First-principles data

1. amorphous-phase InGaZnO$_4$, O atom (bonded to 2 In and 1 Ga; 3.82 Å from the defect) at an O vacancy (charge 0; the missing O was bonded to 1 Ga and 2 Zn; nearest metals Ga at 1.5 Å, Zn at 1.5 Å, Zn at 2.2 Å, Ga at 3.2 Å and Ga at 3.6 Å): LAK on r²SCAN geometries (remark: such values missed their lab check; a learned potential made the glass) ¹⁷O quadrupole coupling constant (C_Q) -4.48 MHz
2. amorphous InZnO_x (In/Zn = 1/1), O atom (bonded to 3 In and 1 Zn at 1.94 to 2.25 Å), quenched structure 4, no defects: r2SCAN (remark: such values missed their lab check; a learned potential made the glass) ¹⁷O quadrupole coupling constant (C_Q) 1.93 MHz, quadrupolar asymmetry 0.01
3. amorphous In-Ga-Zn oxide (In:Ga:Zn = 1:3:2), O atom (bonded to 1 In, 1 Ga and 1 Zn; 3.00 Å from the defect) at an O vacancy (charge +2; the missing O was bonded to 1 In, 1 Ga and 1 Zn; nearest metals In at 2.4 Å, Zn at 2.4 Å, Ga at 3.2 Å, Ga at 3.3 Å and In at 3.4 Å): HSE06 on r²SCAN geometries (remark: such values missed their lab check; a learned potential made the glass; includes a lasting rearrangement of the glass) ¹⁷O quadrupole coupling constant (C_Q) 6.43 MHz
4. amorphous-phase In$_2$O$_3$, O atom (bonded to 3 In at 2.06 to 2.12 Å), quenched structure 4, no defects: HSE06 on r²SCAN geometries (remark: such values missed their lab check; a learned potential made the glass) ¹⁷O quadrupole coupling constant (C_Q) 5.15 MHz
5. amorphous In-Ga-Zn oxide (In:Ga:Zn = 1:1:2), O atom (bonded to 2 In and 2 Zn at 1.97 to 2.12 Å), defect-free, quenched sample 6: HSE06 on r²SCAN geometries (remark: such values missed their lab check; a learned potential made the glass) ¹⁷O quadrupole coupling constant (C_Q) 1.58 MHz
6. a-In–Ga–Zn–O with cation ratio In:Ga:Zn = 2:1:1, O atom (bonded to 2 In, 1 Ga and 1 Zn; 3.68 Å from the defect) at an O vacancy holding one H (charge +1; as H on metal; the missing O was bonded to 1 In, 1 Ga and 2 Zn; nearest metals In at 1.9 Å, Zn at 2.0 Å, Zn at 2.1 Å, Ga at 2.2 Å and Ga at 3.6 Å): HSE06 on r²SCAN geometries (remark: such values missed their lab check; a learned potential made the glass) ¹⁷O quadrupole coupling constant (C_Q) -0.51 MHz
7. amorphous InZnO_x (In/Zn = 1/5), O atom (bonded to 4 Zn; 3.04 Å from the defect) at an O vacancy holding two H (charge +2; as one H on metal and a hydroxyl; the missing O was bonded to 1 In and 3 Zn; nearest metals Zn at 1.9 Å, Zn at 2.2 Å, In at 2.3 Å, Zn at 2.8 Å and Zn at 3.1 Å): r2SCAN (remark: such values missed their lab check; a learned potential made the glass) ¹⁷O quadrupole coupling constant (C_Q) 2.41 MHz, quadrupolar asymmetry 0.75
8. a-In–Ga–Zn–O with cation ratio In:Ga:Zn = 5:1:3, O atom (bonded to 2 In and 1 Ga; 3.35 Å from the defect) at interstitial H (charge -1; as a hydroxyl; nearest metals Zn at 2.4 Å, Ga at 2.5 Å, In at 2.6 Å, In at 2.7 Å and In at 2.8 Å): LAK on r²SCAN geometries (remark: such values missed their lab check; a learned potential made the glass; metals trap two of the electrons, and in HSE06 such forms are almost never as stable as charge +1) ¹⁷O quadrupole coupling constant (C_Q) 4.47 MHz
9. a-In–Ga–Zn–O with cation ratio In:Ga:Zn = 4:2:3, O atom (bonded to 2 In and 1 Ga at 1.85 to 2.14 Å), quenched structure 5, no defects: r²SCAN with semicore states (remark: such values missed their lab check; a learned potential made the glass) ¹⁷O quadrupole coupling constant (C_Q) 4.85 MHz
10. a-In–Ga–Zn–O with cation ratio In:Ga:Zn = 1:1:4, O atom (bonded to 1 In and 3 Zn; 3.06 Å from the defect) at an O vacancy holding one H (charge +1; as H on metal; the missing O was bonded to 4 Zn; nearest metals Zn at 2.0 Å, Zn at 2.0 Å, Zn at 2.0 Å, Zn at 3.0 Å and Zn at 3.4 Å): LAK on r²SCAN geometries (remark: such values missed their lab check; a learned potential made the glass) ¹⁷O quadrupole coupling constant (C_Q) 4.36 MHz
11. amorphous InZnO_x (In/Zn = 2/1), O atom (bonded to 4 In; 3.52 Å from the defect) at interstitial H (charge -1; as H on metal; nearest metals In at 1.9 Å, In at 2.1 Å, In at 3.6 Å, In at 3.7 Å and In at 3.8 Å): r2SCAN (remark: such values missed their lab check; a learned potential made the glass; usually not the lowest form at this charge) ¹⁷O quadrupole coupling constant (C_Q) 1.16 MHz, quadrupolar asymmetry 0.89
12. a-In–Ga–Zn–O with cation ratio In:Ga:Zn = 3:2:1, O atom (bonded to 2 In and 1 Ga; 2.47 Å from the defect) at interstitial H (charge -1; as H on metal; nearest metals In at 1.9 Å, In at 2.0 Å, Ga at 2.8 Å, Ga at 3.0 Å and In at 3.5 Å): r2SCAN (remark: such values missed their lab check; a learned potential made the glass; the structure isn't a minimum in HSE06; usually not the lowest form at this charge) ¹⁷O quadrupole coupling constant (C_Q) 5.23 MHz, quadrupolar asymmetry 0.58
13. amorphous In-Zn oxide (In:Zn = 1:3), O atom (bonded to 3 In and 1 Zn; 2.82 Å from the defect) at interstitial H (charge -1; as a hydroxyl; nearest metals Zn at 2.2 Å, Zn at 2.4 Å, Zn at 2.4 Å, In at 2.6 Å and Zn at 2.7 Å): HSE06 on r²SCAN geometries (remark: such values missed their lab check; a learned potential made the glass; it may ionize in a larger cell; metals trap two of the electrons, and in HSE06 such forms are almost never as stable as charge +1; includes a lasting rearrangement of the glass; the sign means little, as η is near 1) ¹⁷O quadrupole coupling constant (C_Q) 2.20 MHz
14. amorphous InGaO_x (In/Ga = 3/1), O atom (bonded to 3 In and 1 Ga; 3.95 Å from the defect) at interstitial H (charge +1; as a hydroxyl; nearest metals In at 2.5 Å, In at 2.7 Å, In at 2.7 Å, Ga at 2.8 Å and Ga at 2.9 Å): LAK on r²SCAN geometries (remark: such values missed their lab check; a learned potential made the glass; includes a lasting rearrangement of the glass) ¹⁷O quadrupole coupling constant (C_Q) -2.87 MHz
15. a-In–Ga–Zn–O with cation ratio In:Ga:Zn = 2:1:3, O atom (bonded to 2 In, 1 Ga and 1 Zn; 3.12 Å from the defect) at interstitial H (charge +1; as a hydroxyl; nearest metals Ga at 2.4 Å, In at 2.6 Å, In at 2.7 Å, In at 2.8 Å and In at 3.1 Å): HSE06 on r²SCAN geometries (remark: such values missed their lab check; a learned potential made the glass) ¹⁷O quadrupole coupling constant (C_Q) -3.18 MHz
16. a-In–Ga–Zn–O with cation ratio In:Ga:Zn = 3:1:1, O atom (bonded to 4 In; 3.77 Å from the defect) at an O vacancy (charge 0; the missing O was bonded to 3 In; nearest metals In at 1.7 Å, In at 2.0 Å, In at 2.6 Å, Zn at 3.3 Å and In at 3.6 Å): HSE06 on r²SCAN geometries (remark: such values missed their lab check; a learned potential made the glass) ¹⁷O quadrupole coupling constant (C_Q) -3.33 MHz
17. amorphous In-Ga oxide (In:Ga = 1:2), O atom (bonded to 3 Ga; 3.76 Å from the defect) at interstitial H (charge -1; as a hydroxyl; nearest metals Ga at 2.4 Å, In at 2.5 Å, In at 2.8 Å, Ga at 2.9 Å and Ga at 3.0 Å): LAK on r²SCAN geometries (remark: such values missed their lab check; a learned potential made the glass; it may ionize in a larger cell; metals trap two of the electrons, and in HSE06 such forms are almost never as stable as charge +1) ¹⁷O quadrupole coupling constant (C_Q) 4.07 MHz
18. amorphous InGaO_x (In/Ga = 1/1), O atom (bonded to 1 In and 2 Ga; 2.31 Å from the defect) at an O vacancy holding two H (charge +2; as one H on metal and a hydroxyl; the missing O was bonded to 1 In and 2 Ga; nearest metals Ga at 1.8 Å, Ga at 1.9 Å, In at 2.4 Å, Ga at 3.4 Å and In at 3.8 Å): LAK on r²SCAN geometries (remark: such values missed their lab check; a learned potential made the glass) ¹⁷O quadrupole coupling constant (C_Q) 4.00 MHz
19. amorphous In-Zn oxide (In:Zn = 5:1), O atom (bonded to 3 In and 1 Zn; 3.14 Å from the defect) at an O vacancy holding one H (charge +1; as H on metal; the missing O was bonded to 4 In; nearest metals In at 2.2 Å, In at 2.3 Å, In at 2.5 Å, In at 2.7 Å and Zn at 2.9 Å): LAK on r²SCAN geometries (remark: such values missed their lab check; a learned potential made the glass) ¹⁷O quadrupole coupling constant (C_Q) 2.46 MHz
20. a-In–Ga–Zn–O with cation ratio In:Ga:Zn = 2:2:1, O atom (bonded to 1 In, 2 Ga and 1 Zn at 1.88 to 2.10 Å), quenched structure 7, no defects: r2SCAN (remark: such values missed their lab check; a learned potential made the glass) ¹⁷O quadrupole coupling constant (C_Q) 3.96 MHz, quadrupolar asymmetry 0.79
21. a-In–Ga–Zn–O with cation ratio In:Ga:Zn = 10:1:1, O atom (bonded to 4 In; 2.96 Å from the defect) at interstitial H (charge -1; as H on metal; nearest metals In at 1.8 Å, In at 2.1 Å, In at 2.8 Å, In at 2.8 Å and In at 2.8 Å): HSE06 on r²SCAN geometries (remark: such values missed their lab check; a learned potential made the glass; usually not the lowest form at this charge; the sign means little, as η is near 1) ¹⁷O quadrupole coupling constant (C_Q) -1.86 MHz
22. amorphous GaZnO_x (Ga/Zn = 1/5), O atom (bonded to 1 Ga and 3 Zn; 3.20 Å from the defect) at interstitial H (charge -1; as H on metal; nearest metals Zn at 1.6 Å, Zn at 1.8 Å, Zn at 2.6 Å, Ga at 2.9 Å and Zn at 3.2 Å): HSE06 on r²SCAN geometries (remark: such values missed their lab check; a learned potential made the glass; usually not the lowest form at this charge) ¹⁷O quadrupole coupling constant (C_Q) 2.74 MHz
23. amorphous In-Ga-Zn oxide (In:Ga:Zn = 3:1:2), O atom (of a hydroxyl; neighbours Zn at 1.94 Å (which has 4 O), In at 2.13 Å (6 O), In at 2.31 Å (5 O); H at 1.046 Å; 1.05 Å from the defect) at interstitial H (charge +1; as a hydroxyl; nearest metals Zn at 2.3 Å, Zn at 2.4 Å, In at 2.6 Å, In at 2.6 Å and In at 2.8 Å): LAK on r²SCAN geometries (remark: such values missed their lab check; a learned potential made the glass) ¹⁷O quadrupole coupling constant (C_Q) -2.82 MHz, quadrupolar asymmetry 0.50
24. a-In–Ga–Zn–O with cation ratio In:Ga:Zn = 5:1:6, O atom (of a hydroxyl; neighbours Zn at 1.96 Å (which has 4 O), Zn at 2.03 Å (5 O), In at 2.25 Å (5 O); H at 1.040 Å; 1.04 Å from the defect) at an O vacancy holding two H (charge +2; as one H on metal and a hydroxyl; the missing O was bonded to 1 In and 3 Zn; nearest metals Zn at 1.8 Å, In at 2.0 Å, Zn at 2.4 Å, Zn at 2.4 Å and In at 3.6 Å): r2SCAN (remark: such values missed their lab check; a learned potential made the glass; includes a lasting rearrangement of the glass) ¹⁷O quadrupole coupling constant (C_Q) -2.70 MHz, quadrupolar asymmetry 0.82